With PBEsol, we obtain for YB$_{2}$C$_{2}$ in I4/mcm, tetragonal a N(E) within ~0.2 eV of E$_{F}$ of 0.166 states/eV per atom.